Simulation summary

When the Ga_Al–O_i complex in α-aluminum oxide (charge state -2) is calculated with DFT (r2SCAN) (remark: such values missed their lab check), the initial-state ΔBE(O 1s) vs. defect-free crystal (single atom at r = 0.3 Å from defect center) is -2.02 eV, the initial-state ΔBE(O 1s) vs. defect-free crystal (single atom at r = 1.8 Å from defect center) is -2.11 eV, the initial-state ΔBE(O 1s) vs. defect-free crystal (single atom at r = 2.4 Å from defect center) is -1.27 eV, the initial-state ΔBE(O 1s) vs. defect-free crystal (single atom at r = 2.5 Å from defect center) is -0.98 eV, the initial-state ΔBE(O 1s) vs. defect-free crystal (single atom at r = 3.2 Å from defect center) is -0.24 eV and the initial-state ΔBE(O 1s) vs. defect-free crystal (single atom at r = 3.4 Å from defect center) is -1.55 eV.

We ran DFT (r2SCAN) on the P_O defect in monoclinic hafnia in P21/c, No. 14 (-1 charge state, on the oxygen site with 3 hafnium neighbors between 2.04 and 2.14 Å) (remark: such values missed their lab check) and found that its initial-state ΔBE(O 1s) vs. defect-free crystal (single atom at r = 2.7 Å from defect center) is -0.44 eV, its O 1s binding energy shift from the defect-free crystal in the initial-state approximation, for one atom 2.8 Å from the defect centre (lower value of 2 site types at this distance) is -0.40 eV, its oxygen 1s initial-state chemical shift in binding energy, referenced to the perfect lattice and averaged over the 2 atoms in the higher-valued of 2 distinct sets lying 2.8 Å from the centre of the defect is -0.30 eV, its O 1s binding energy shift from the defect-free crystal in the initial-state approximation, for one atom 2.9 Å from the defect centre (lower value of 2 site types at this distance) is -0.38 eV, its initial-state O 1s core-level binding energy shift relative to the pristine crystal for an atom 2.9 Å from the defect center (higher value of 2 inequivalent site types at that distance) is -0.30 eV and its initial-state ΔBE(O 1s) vs. defect-free crystal (single atom at r = 3.0 Å from defect center) is -0.14 eV.

When the Sn_Si–O_i complex in alpha-quartz silicon dioxide (charge state -2) is calculated with DFT (r2SCAN) (remark: such values missed their lab check), the initial-state ΔBE(O 1s) vs. defect-free crystal (single atom at r = 3.1 Å from defect center) is -3.13 eV, the initial-state O 1s core-level shift (CLS, binding-energy scale) from the perfect lattice for one atom in the shell 3.3 Å from the defect center, ranked 3rd of the shell's 3 site classes by decreasing value is -2.28 eV, the oxygen 1s initial-state chemical shift in binding energy, referenced to the perfect lattice, for the atom with the 2nd highest value among 3 distinct kinds lying 3.3 Å from the centre of the defect is -1.95 eV, the O 1s binding energy shift from the defect-free crystal in the initial-state approximation, for one atom 3.3 Å from the defect centre (highest value of 3 site types at this distance) is -1.36 eV, the initial-state ΔBE(O 1s) vs. defect-free crystal (single atom at r = 3.7 Å from defect center) is -2.49 eV and the initial-state ΔBE(O 1s) vs. defect-free crystal (single atom at r = 4.6 Å from defect center) is -2.58 eV.